Calculated properties

We ran HSE06 hybrid DFT on magnesium-site osmium (Os_Mg) in periclase (MgO) (charge +3, spin 3/2, about Oh symmetry, nucleus: Mg with 6 O at 2.03 to 2.18 Å, 3.06 Å from the atom with the most spin, mean of 12 alike) (remark: the isotropic part lacks core polarization) and found that its ²⁵Mg A-tensor eigenvalue closest to zero is -0.49 MHz, its ²⁵Mg A-tensor eigenvalue ranked second by absolute value is -0.50 MHz and its largest-magnitude ²⁵Mg A-tensor eigenvalue is -1.05 MHz. When a scandium–magnesium defect pair (Sc_Al–Mg_Al) in wurtzite AlN (charge 0, spin 1/2, about Cs symmetry, nucleus: Mg with 4 N at 1.99 to 2.21 Å, part of the defect, 2.21 Å from the atom with the most spin) is calculated with HSE06 hybrid DFT (remark: the isotropic part lacks core polarization), the ²⁵Mg A-tensor eigenvalue closest to zero is 5.76 MHz, the ²⁵Mg A-tensor eigenvalue ranked second by absolute value is 11.1 MHz and the largest-magnitude ²⁵Mg A-tensor eigenvalue is 11.1 MHz.